Simulation summary

Compound; Symmetry; Case; Theory; Remark; Result; expt.
Hf2Sn; P6_3/mmc; (11-20)-oriented surface; r2SCAN; on (11−20), next to Hf; "r2SCAN E_act for H2O_ads dissociation 0.30 eV; DFT-r2SCAN transition-state energy for bond cleavage in H2O -0.534 eV; adsorption energy ΔE_ads of H2O dissociated into neighboring fragments, calculated with r2SCAN -2.65 eV"; -
rock-salt HfN; Fm-3m; -; r2SCAN, quasi-harmonic to first order; -; "r2SCAN-calculated average linear thermal expansivity at T = 300 K 6.9 ppm/°C; mean linear CTE (300–1000 K, r2SCAN) 8.0 ppm/°C; thermodynamic Gruneisen parameter γth at T = 300 K from the r2SCAN meta-GGA 1.97; (∂P/∂T)_V at 300 K (r2SCAN) 5.70 MPa/K"; linear thermal expansion coefficient = 7 10⁻⁶/K
SbSe6Te2; C2/m; -; r2SCAN+D4; -; "density ρ 5.70 g/cm³; E_hull (compound itself excluded from the hull) 40 meV/atom; D(EF) 0.29 per eV per atom"; -
Ga2NV4; I4_1/amd; -; r2SCAN+rVV10; -; "largest atomic magnetic moment 0.86 μ_B; saturation magnetisation μ_0M_s 0.31 T; magnitude of the spin polarisation P at the Fermi energy 14 %; energy advantage of parallel spin alignment over the best alternative arrangement -18 meV per magnetic atom"; -
AlNdO3; R-3c; neutral Al vacancy; r2SCAN; 4f moments left out; vacancy-induced change in total magnetic moment 1 μ_B; -
InPd2Sr; P6_3/mmc; -; r2SCAN; -; cell volume per atom 23.7 Å³ per atom; -
BiTe3Zr4; P-6m2; (20-21)-oriented surface; r2SCAN+D4; -; surface energy per unit area 1.01 J/m2; -
B2O6SnZn; R-3; -; HSE06; -; calculated minimum direct energy gap 5.54 eV; -
AuPSn2; R-3m; -; r2SCAN; -; calculated band-gap energy 0.00 eV; -
AsGaY2; Cmcm; (1 1 1)-oriented surface; r2SCAN+rVV10; -; E_vac − EF 3.66 eV; -
CuRbSe4; P2_12_12_1; -; r2SCAN; -; "density ρ 4.61 g/cm³; E_hull (compound itself excluded from the hull) -12 meV/atom; energy of cohesion 2.95 eV/atom"; -
BeTe4Zn3; I-42m; -; the study of doping limits (r2SCAN, against HSE06's band edges); -; "VBM-referenced Fermi energy at the hole-doping limit -0.64 eV; n-type dopability limit below the conduction-band minimum (CBM) 0.94 eV; higher of the two doping limits, each measured into the gap from its band edge 0.94 eV"; -
C3Sc4; I-43d; -; HSE06; -; HSE06 minimum same-k energy spacing from the lowest conduction band to the next near the conduction band minimum (up to 5 eV) 0.00 eV; -
Cu3Au-type Pt3Zn; -; (1 1 0)-oriented surface; r2SCAN; -; surface energy per unit area 1.77 J/m2; -
AlSiTi6; P-6m2; -; r2SCAN; -; bulk modulus B 130 GPa; -
Y4Rh7Sb6; Im-3m; -; r2SCAN; -; cell volume per atom 19.7 Å³ per atom; -